At the PET-OMat-S (machine-learned potential) level, RhPt2Pd (P4/mmm) shows a B_0 of 216 GPa. According to r²SCAN, MgZnO2 (Pmn21) has a mean atomic volume of 12.3 Å^3/atom.